{"compound": "Mg₄SrGe₃", "space_group": "P4/mmm, tetragonal", "method": "r²SCAN", "elastic constant (C11) [GPa]": 119, "elastic constant (C12) [GPa]": 14.6, "elastic constant (C13) [GPa]": 26.2, "elastic constant (C33) [GPa]": 110, "elastic constant (C44) [GPa]": 44.1, "elastic constant (C66) [GPa]": 35.7}
{"compound": "Cd₃Er", "space_group": "Cmcm, orthorhombic", "method": "r²SCAN", "elastic constant (C11) [GPa]": 78.8, "elastic constant (C12) [GPa]": 54.6, "elastic constant (C13) [GPa]": 52.0, "elastic constant (C22) [GPa]": 104, "elastic constant (C23) [GPa]": 34.3, "elastic constant (C33) [GPa]": 128}
{"compound": "Hg3(SeO4)(TeO3)2", "space_group": "P21", "method": "r²SCAN+rVV10", "elastic constant (C44) [GPa]": 18.9, "elastic constant (C55) [GPa]": 16.2, "elastic constant (C66) [GPa]": 17.7, "elastic constant (C15) [GPa]": -4.5, "elastic constant (C25) [GPa]": -5.9, "elastic constant (C35) [GPa]": -1.8}
{"compound": "Au₅AgMg₄", "space_group": "P4/mmm, tetragonal", "method": "r²SCAN", "elastic constant (C11) [GPa]": 111, "elastic constant (C12) [GPa]": 89.0, "elastic constant (C13) [GPa]": 92.3, "elastic constant (C33) [GPa]": 109, "elastic constant (C44) [GPa]": 57.0, "elastic constant (C66) [GPa]": 55.4}
{"compound": "Cd₃O₂S", "space_group": "Cc, monoclinic", "method": "r²SCAN", "elastic constant (C11) [GPa]": 119, "elastic constant (C12) [GPa]": 78.3, "elastic constant (C13) [GPa]": 67.1, "elastic constant (C22) [GPa]": 119, "elastic constant (C23) [GPa]": 72.0, "elastic constant (C33) [GPa]": 118}
{"compound": "GaIr₂RhSc₄", "space_group": "R-3m, rhombohedral", "method": "r²SCAN", "elastic constant (C11) [GPa]": 231, "elastic constant (C12) [GPa]": 110, "elastic constant (C13) [GPa]": 95.7, "elastic constant (C33) [GPa]": 241, "elastic constant (C44) [GPa]": 58.3, "elastic constant (C14) [GPa]": -14.4}
{"compound": "AsP₅", "space_group": "Cm, monoclinic", "method": "r²SCAN+rVV10", "elastic constant (C46) [GPa]": 4.8}
{"compound": "C₉H₆O₈Pb₂", "space_group": "P-1, triclinic", "method": "r²SCAN+rVV10", "elastic constant (C24) [GPa]": 6.3, "elastic constant (C25) [GPa]": -1.7, "elastic constant (C26) [GPa]": 16.8, "elastic constant (C34) [GPa]": 4.4, "elastic constant (C35) [GPa]": -14.2, "elastic constant (C36) [GPa]": 3.3}
{"compound": "Cu₂Pt₅W", "space_group": "I4/mmm, tetragonal", "method": "r²SCAN", "elastic constant (C11) [GPa]": 348, "elastic constant (C12) [GPa]": 191, "elastic constant (C13) [GPa]": 209, "elastic constant (C33) [GPa]": 286, "elastic constant (C44) [GPa]": 104, "elastic constant (C66) [GPa]": 130}
{"compound": "Sc₆AsP₂Se₃", "space_group": "C2/m, monoclinic", "method": "r²SCAN", "elastic constant (C46) [GPa]": -7.6}
{"compound": "Pt₂Pd₂Nb", "space_group": "C2/m, monoclinic", "method": "r²SCAN", "elastic constant (C11) [GPa]": 350, "elastic constant (C12) [GPa]": 206, "elastic constant (C13) [GPa]": 163, "elastic constant (C22) [GPa]": 317, "elastic constant (C23) [GPa]": 193, "elastic constant (C33) [GPa]": 326}
{"compound": "RuWV₂", "space_group": "P4/mmm, tetragonal", "method": "r²SCAN", "elastic constant (C11) [GPa]": 468, "elastic constant (C12) [GPa]": 178, "elastic constant (C13) [GPa]": 162, "elastic constant (C33) [GPa]": 472, "elastic constant (C44) [GPa]": 94.6, "elastic constant (C66) [GPa]": 96.3}
{"compound": "KRbCO₃", "space_group": "C2/c, monoclinic", "method": "r²SCAN", "remark": "elastically unstable", "elastic constant (C11) [GPa]": 83.3, "elastic constant (C12) [GPa]": 29.5, "elastic constant (C13) [GPa]": 22.0, "elastic constant (C22) [GPa]": 82.9, "elastic constant (C23) [GPa]": 20.5, "elastic constant (C33) [GPa]": 41.3}
{"compound": "Mg2Ir2Ga", "space_group": "Immm", "method": "r²SCAN", "elastic constant (C44) [GPa]": 34.0, "elastic constant (C55) [GPa]": 51.5, "elastic constant (C66) [GPa]": 72.3}
{"compound": "Mo₆WV", "space_group": "P4/mmm, tetragonal", "method": "r²SCAN", "elastic constant (C11) [GPa]": 428, "elastic constant (C12) [GPa]": 219, "elastic constant (C13) [GPa]": 161, "elastic constant (C33) [GPa]": 489, "elastic constant (C44) [GPa]": 104, "elastic constant (C66) [GPa]": 164}
{"compound": "Ir₃W₂V", "space_group": "Pmmm, orthorhombic", "method": "r²SCAN", "elastic constant (C44) [GPa]": 201, "elastic constant (C55) [GPa]": 87.5, "elastic constant (C66) [GPa]": 221}
{"compound": "TaMnFeAl", "space_group": "F-43m", "method": "r²SCAN", "elastic constant (C11) [GPa]": 197, "elastic constant (C12) [GPa]": 127, "elastic constant (C44) [GPa]": 115}
{"compound": "C₈H₁₀N₂O₃", "space_group": "Cc, monoclinic", "method": "r²SCAN+rVV10", "elastic constant (C11) [GPa]": 32.4, "elastic constant (C12) [GPa]": 6.7, "elastic constant (C13) [GPa]": 9.9, "elastic constant (C22) [GPa]": 14.4, "elastic constant (C23) [GPa]": 11.2, "elastic constant (C33) [GPa]": 14.1}
{"compound": "ScAuBaS₃", "space_group": "P2₁/m, monoclinic", "method": "r²SCAN", "elastic constant (C44) [GPa]": 28.8, "elastic constant (C55) [GPa]": 21.6, "elastic constant (C66) [GPa]": 42.0, "elastic constant (C15) [GPa]": -7.5, "elastic constant (C25) [GPa]": 4.1, "elastic constant (C35) [GPa]": 3.0}
{"compound": "ScMn2", "space_group": "Cmcm", "method": "r²SCAN", "elastic constant (C44) [GPa]": 51.5, "elastic constant (C55) [GPa]": 59.3, "elastic constant (C66) [GPa]": 56.9}
{"compound": "PtRh₂Ru₂", "space_group": "P-3m1, trigonal", "method": "r²SCAN", "elastic constant (C11) [GPa]": 540, "elastic constant (C12) [GPa]": 186, "elastic constant (C13) [GPa]": 171, "elastic constant (C33) [GPa]": 532, "elastic constant (C44) [GPa]": 119, "elastic constant (C14) [GPa]": 19.6}
{"compound": "ZnVMg₁₄", "space_group": "P-6m2, hexagonal", "method": "r²SCAN", "elastic constant (C11) [GPa]": 79.5, "elastic constant (C12) [GPa]": 30.2, "elastic constant (C13) [GPa]": 20.3, "elastic constant (C33) [GPa]": 93.3, "elastic constant (C44) [GPa]": 28.2}
{"compound": "UTiI6", "space_group": "C2/m", "method": "r²SCAN+U+rVV10", "elastic constant (C46) [GPa]": -0.4}
{"compound": "Mn₄SrO₈", "space_group": "C2/m, monoclinic", "method": "r²SCAN+U", "elastic constant (C46) [GPa]": 3.8}
{"compound": "Pb(SCN)2", "space_group": "C2/c", "method": "r²SCAN+rVV10", "elastic constant (C44) [GPa]": 17.7, "elastic constant (C55) [GPa]": 13.2, "elastic constant (C66) [GPa]": 26.2, "elastic constant (C15) [GPa]": -8.7, "elastic constant (C25) [GPa]": -7.8, "elastic constant (C35) [GPa]": -7.2}
{"compound": "Rb4(O2)3", "space_group": "Fdd2", "method": "r²SCAN", "elastic constant (C11) [GPa]": 30.7, "elastic constant (C12) [GPa]": 20.7, "elastic constant (C13) [GPa]": 23.6, "elastic constant (C22) [GPa]": 36.1, "elastic constant (C23) [GPa]": 24.8, "elastic constant (C33) [GPa]": 36.9}
{"compound": "C₈H₁₈Cd₂Cl₄N₂O₆", "space_group": "P2₁/c, monoclinic", "method": "r²SCAN+rVV10", "elastic constant (C46) [GPa]": 3.8}
{"compound": "Co₂Sr₂Ge₂C", "space_group": "C2/m, monoclinic", "method": "r²SCAN", "elastic constant (C46) [GPa]": 9.5}
{"compound": "Al₆IrCo₅", "space_group": "Cmmm, orthorhombic", "method": "r²SCAN", "elastic constant (C11) [GPa]": 374, "elastic constant (C12) [GPa]": 74.5, "elastic constant (C13) [GPa]": 117, "elastic constant (C22) [GPa]": 380, "elastic constant (C23) [GPa]": 117, "elastic constant (C33) [GPa]": 272}
{"compound": "Rb₂TeSe₂", "space_group": "Cmc2₁, orthorhombic", "method": "r²SCAN+rVV10", "elastic constant (C11) [GPa]": 37.8, "elastic constant (C12) [GPa]": 11.1, "elastic constant (C13) [GPa]": 9.5, "elastic constant (C22) [GPa]": 34.1, "elastic constant (C23) [GPa]": 9.8, "elastic constant (C33) [GPa]": 33.4}
{"compound": "AlNb₂ZrB₈", "space_group": "P6/mmm, hexagonal", "method": "r²SCAN", "elastic constant (C11) [GPa]": 578, "elastic constant (C12) [GPa]": 54.9, "elastic constant (C13) [GPa]": 139, "elastic constant (C33) [GPa]": 375, "elastic constant (C44) [GPa]": 127}
{"compound": "Al₄PtLa", "space_group": "Cmcm, orthorhombic", "method": "r²SCAN", "elastic constant (C44) [GPa]": 50.2, "elastic constant (C55) [GPa]": 75.7, "elastic constant (C66) [GPa]": 58.4}